First-principles data

We ran r²SCAN with HSE06 band edges on N_i in monoclinic Ga2O3 (in the growth that favours it most, with chemical potentials relative to the elements of -1.03 eV for N) (remark: a lower state may be missing; not checked against measurements) and found that its formation energy with Fermi level at valence band top (charge +2) is 1.87 eV, its formation energy with Fermi level at valence band top (charge +1) is 3.48 eV, its formation energy with Fermi level at valence band top (charge 0) is 5.63 eV, its formation energy with Fermi level at valence band top (charge -1) is 9.48 eV, its formation energy with Fermi level at valence band top (charge -3) is 18.18 eV and its formation energy with Fermi level in mid gap is 5.58 eV.

We ran ωB97M-V/SMD//B3LYP-D4 on the H3PO4-assisted Si-O hydrolysis step in aqueous etching of SiO2 (modeled by the Si(OSiH3)3-OH cluster) (3 further explicit waters, etchant at 1 mol/L, associative path) (remark: this method missed its lab check) and found that its gas-phase electronic part of the Gibbs energy barrier at 25 °C is -20.4 kJ/mol, its continuum solvation part of the Gibbs energy barrier at 25 °C is 32.3 kJ/mol, its zero-point part of the Gibbs energy barrier at 25 °C is 0.9 kJ/mol, its thermal enthalpy part of the Gibbs energy barrier at 25 °C is -5.3 kJ/mol and its entropic (-TΔS) part of the Gibbs energy barrier at 25 °C is 71.7 kJ/mol.

When gaseous InMe2(nBu) (name: butyldimethylindium) is calculated with binary-encounter-Bethe (BEB) theory on Hartree-Fock orbitals with an ωB97M-V threshold (remark: not checked against measurements), the electron-impact ionization rate coefficient (Maxwellian electrons, kT = 2 eV) is 5.8e-16 m³/s, the electron-impact ionization rate coefficient (Maxwellian electrons, kT = 3 eV) is 4.3e-15 m³/s, the electron-impact ionization rate coefficient (Maxwellian electrons, kT = 5 eV) is 2.7e-14 m³/s and the electron-impact ionization rate coefficient (Maxwellian electrons, kT = 10 eV) is 1.4e-13 m³/s.

When InMe3 adsorbed on bare Al(111) (coverage 0.91 per nm², intact) is calculated with r²SCAN+rVV10 (remark: this method missed its lab check; at best metastable, as a reacted form is lower in r2SCAN+rVV10), the adsorption energy (negative if bound) is -0.76 eV.

When FeRu2(CO)12(cr) (molecular crystal, space group Aea2, 4 formula units per primitive cell) is calculated with rev-vdW-DF2, the mean Fe-C bond length is 1.785 Å, the mean Ru-C bond length is 1.933 Å, the mean Fe-Ru bond length is 2.772 Å, the mean Ru-Ru bond length is 2.835 Å, the shortest intermolecular O-C contact is 3.12 Å and the shortest intermolecular C-C contact is 3.52 Å.

We ran HSE06 (relaxed in HSE06) on fluorine interstitial (F_i) in amorphous InGaZnO4 (at a site where it rests at charge -1 as a fluoride ion, with F bonded to Ga at 1.93 Å, In at 2.13 Å, Fermi level at the conduction band minimum, against ½F2) (remark: a learned potential made the glass; not checked against measurements; one site in one model) and found that its formation energy (charge -1) is -3.49 eV.

We ran r²SCAN+rVV10 on a free-standing (100) film of 7 cation layers cut from body-centred tetragonal (P42/mnm) AlN (indexed on a 5.3 × 5.3 × 3.1 Å cell, bare) (remark: not checked against measurements) and found that its effective coordination number in cation layer 1 (counted from the surface, mean of both faces) is 3.4, its effective coordination number in cation layer 2 (counted from the surface, mean of both faces) is 3.9, its effective coordination number in cation layer 3 (counted from the surface, mean of both faces) is 4.0 and its effective coordination number in cation layer 4 (counted from the surface, mean of both faces) is 4.0.

We ran HSE06 ΔSCF on a Si atom (bonded to 4 O at 1.58 to 1.74 Å; 2.3 Å from the defect's centre; 3.3 Å into the amorphous SiO2 from the interface) at interstitial H (charge +1; 4.3 Å into the amorphous SiO2 from the interface) in a stack of SiO2/Si(110) (remark: atoms' shifts narrowly missed their lab check; one small model of the interface; the frozen core made Si's shifts 12% too large in test molecules; includes this model's interface dipole) and found that its core-level Si 2p binding-energy shift (relative to the mean line inside the Si without the defect) is 5.33 eV.

When a free-standing 1.16 nm thick (100) film of Ir in Fm-3m (6 atomic layers, with 6.7 H atoms/nm² adsorbed in an ordered layer on the top face, 300 K, current along [001]) is calculated with PBEsol + non-self-consistent spin-orbit coupling on rescaled r²SCAN geometries (remark: not checked against measurements), the ballistic conductance per width (Fermi level shifted by -0.2 eV) is 19.6 G₀/nm, the ballistic conductance per width (Fermi level shifted by -0.1 eV) is 18.9 G₀/nm, the ballistic conductance per width (Fermi level shifted by +0.1 eV) is 19.8 G₀/nm and the ballistic conductance per width (Fermi level shifted by +0.2 eV) is 19.7 G₀/nm.

We ran harmonic transition-state theory on RPBE//rev-vdW-DF2 on the reaction CH3NH* → CH3N* + H* on Si-terminated TaSi2(10-12) and found that its log10 of the forward rate constant in s⁻¹ (200 °C) is 2.4, its log10 of the forward rate constant in s⁻¹ (300 °C) is 4.4, its log10 of the forward rate constant in s⁻¹ (400 °C) is 5.8 and its log10 of the backward rate constant in s⁻¹ (300 °C, per site at unit coverages) is 3.5.

When the gas-phase dissociative ionization e⁻ + AuCl(CO) → AuCl⁺ + CO + 2 e⁻ is calculated with B2GP-PLYP-D3(BJ)//ωB97X-D3(BJ) (remark: not checked against measurements), the thermochemical threshold energy at 0 K is 12.81 eV.

When F_C in C in Fd-3m (charge -2, spin 1/2, about Cs symmetry, nucleus: C with 3 C at 1.45 to 1.46 Å, 2.95 Å from the atom with the most spin, mean of 2 alike) is calculated with r²SCAN on HSE06 geometries, the net spin on the atom (in its Voronoi cell) is 0.089 electrons.